{"compound": "Co9YSi2", "space_group": "I4_1/amd, no. 141", "method": "r2SCAN meta-GGA", "average DOS within approximately ±0.4 eV of the Fermi level [states/eV per atom]": 0.949, "spin polarization around the Fermi energy [%]": -54.37, "largest on-site spin moment [μ_B]": 1.404}
{"compound": "HfCoIn5", "space_group": "P4/mmm", "system": "Al substituting for In (12-fold site), 1 in 20", "method": "r2SCAN meta-GGA", "average DOS within approximately ±0.4 eV of the Fermi level [states/eV per atom]": 0.434}
{"compound": "MoSnTe4", "space_group": "P-6m2, no. 187", "system": "neutral H interstitial, supercell of 24 atoms", "method": "r2SCAN meta-GGA", "average DOS within approximately ±0.4 eV of the Fermi level [states/eV per atom]": 0.344}
{"compound": "BaSrGe2", "space_group": "Pmc21", "system": "Rb substituting for Ba, 1 in 8", "method": "HSEsol", "average DOS within approximately ±0.4 eV of the Fermi level [states/eV per atom]": 0.250}
{"compound": "WNb2TaS8", "space_group": "P-6m2, no. 187", "system": "neutral S vacancy (site 3 of 4), supercell of 48 atoms", "method": "MS0", "average DOS within approximately ±0.4 eV of the Fermi level [states/eV per atom]": 0.423}
{"compound": "Bi2IrSc4", "space_group": "C2/c, no. 15", "system": "Cu incorporated on the Ir sublattice, sublattice concentration 1/4", "method": "r2SCAN meta-GGA", "average DOS within approximately ±0.4 eV of the Fermi level [states/eV per atom]": 0.579}
{"compound": "B2 rhodium aluminide", "system": "Ge incorporated on the Rh sublattice, sublattice concentration 1/32", "method": "MS0", "average DOS within approximately ±0.4 eV of the Fermi level [states/eV per atom]": 0.296}
{"compound": "AlCa3O", "space_group": "Pm-3m, no. 221", "system": "Ta incorporated on the Ca sublattice, sublattice concentration 1/24", "method": "DFT-LDA", "remark": "doubtful", "average DOS within approximately ±0.4 eV of the Fermi level [states/eV per atom]": 0.485}
{"compound": "rock salt mercury telluride", "space_group": "Fm-3m, no. 225", "method": "GGA-PBEsol", "average DOS within approximately ±0.4 eV of the Fermi level [states/eV per atom]": 0.526}
{"compound": "MgScCu2Ga2", "space_group": "P-3m1", "system": "neutral Mg-on-Cu antisite, 36-atom cell", "method": "N12", "average DOS within approximately ±0.4 eV of the Fermi level [states/eV per atom]": 0.424}
{"compound": "AgYMg2", "space_group": "F-43m, no. 216", "method": "r2SCAN meta-GGA", "average DOS within approximately ±0.4 eV of the Fermi level [states/eV per atom]": 0.547}
{"compound": "CuAg12Au3", "space_group": "P4/mmm, no. 123", "method": "GGA-PBEsol", "remark": "doubtful", "average DOS within approximately ±0.4 eV of the Fermi level [states/eV per atom]": 0.290}
{"compound": "Pt3TiSe8", "space_group": "P-3m1, no. 164", "system": "neutral Se antisite on the Pt site (site 2 of 2), supercell of 36 atoms", "method": "rVV10", "average DOS within approximately ±0.4 eV of the Fermi level [states/eV per atom]": 0.341}
{"compound": "AuCaBa3", "space_group": "Pm-3m, no. 221", "system": "neutral Ca vacancy, supercell of 35 atoms", "method": "GGA-PBEsol", "average DOS within approximately ±0.4 eV of the Fermi level [states/eV per atom]": 1.169}
{"compound": "Ca2MgRuO6", "space_group": "C2/m", "system": "neutral Ru vacancy, 40-atom cell", "method": "GGA-PBEsol", "average DOS within approximately ±0.4 eV of the Fermi level [states/eV per atom]": 0.429, "spin polarization around the Fermi energy [%]": -12.64, "net spin magnetic moment per cell [μ_B]": 0.247, "largest on-site spin moment [μ_B]": 0.128}
{"compound": "Ru3TaBa4O12", "space_group": "R-3m, no. 166", "system": "neutral O vacancy (next to 2 Ru), supercell of 40 atoms", "method": "GGA-PBEsol", "average DOS within approximately ±0.4 eV of the Fermi level [states/eV per atom]": 0.437, "spin polarization around the Fermi energy [%]": -21.43, "net spin magnetic moment per cell [μ_B]": 4.613, "largest on-site spin moment [μ_B]": 0.658}
{"compound": "anti-CdI2-type tantalum hemicarbide", "system": "Re incorporated on the Ta sublattice, sublattice concentration 1/18", "method": "HSE06 hybrid DFT", "average DOS within approximately ±0.4 eV of the Fermi level [states/eV per atom]": 0.245}
{"compound": "Fe10GaAl5", "space_group": "C2", "system": "neutral Fe vacancy (11-fold site), 32-atom cell", "method": "GGA-PBEsol", "average DOS within approximately ±0.4 eV of the Fermi level [states/eV per atom]": 0.786, "spin polarization around the Fermi energy [%]": -34.69, "net spin magnetic moment per cell [μ_B]": 37.13, "largest on-site spin moment [μ_B]": 2.295}
{"compound": "V3B2", "space_group": "P4/mbm, no. 127", "method": "GGA-PBEsol", "average DOS within approximately ±0.4 eV of the Fermi level [states/eV per atom]": 0.396}
{"compound": "GaAl3N3P", "space_group": "Cm", "method": "HSE06 hybrid DFT", "average DOS within approximately ±0.4 eV of the Fermi level [states/eV per atom]": 0.070}
{"compound": "Ru2GeSn", "space_group": "P4/mmm, no. 123", "system": "neutral Ru vacancy, supercell of 32 atoms", "method": "HSE06 hybrid DFT", "average DOS within approximately ±0.4 eV of the Fermi level [states/eV per atom]": 0.221}
{"compound": "TiPt3Si6", "space_group": "P3m1", "system": "neutral Pt vacancy (site 1 of 3), 30-atom cell", "method": "HSE06 hybrid DFT", "average DOS within approximately ±0.4 eV of the Fermi level [states/eV per atom]": 0.307}
{"compound": "Pt5RuTi2", "space_group": "Pbam, no. 55", "method": "r2SCAN+SOC", "average DOS within approximately ±0.4 eV of the Fermi level [states/eV per atom]": 0.502}
{"compound": "Ba2CuGa3Ge4", "space_group": "C222", "system": "In substituting for Ga (4-fold site), 1 in 9", "method": "r2SCAN meta-GGA", "average DOS within approximately ±0.4 eV of the Fermi level [states/eV per atom]": 0.279}